Q: What does HSE06 on r2SCAN geometries give for an O atom (bonded to 2 Ga and 1 Zn; 3.67 Å from the defect) at interstitial H (charge -1; as H on metal; nearest metals Zn at 1.7 Å, Ga at 1.8 Å, Zn at 2.7 Å, Ga at 2.9 Å and Zn at 3.0 Å) in amorphous InGaZnO4 (remark: such values missed their lab check; a learned potential made the glass; usually not the lowest form at this charge)?
A: The quadrupole coupling C_Q of ¹⁷O is 5.57 MHz.